YbPuSi2O7 in C2 was studied in r2SCAN+U, where its volume equals 13 Å³ per atom.

Mg4HfTa3N8 in R-3m was studied in r2SCAN meta-GGA, where its bulk modulus B equals 225 GPa.

CsBiCr2O8 in C2/m was studied in r2SCAN meta-GGA, where its nearest-neighbour Cr–O distance equals 1.60 Å, its nearest-neighbour Bi–O distance equals 2.31 Å and its nearest-neighbour Cs–O distance equals 3.12 Å.

Within r2SCAN meta-GGA, ZrFeSi2 in Pnma is found to have an Im ε_inter at ħω = 0.5 eV of 22, an Im ε_inter at ħω = 0.75 eV of 18, an Im ε_inter at ħω = 1 eV of 19, an Im ε_inter at ħω = 1.25 eV of 19, an Im ε_inter at ħω = 1.5 eV of 24 and an Im ε_inter at ħω = 2 eV of 29.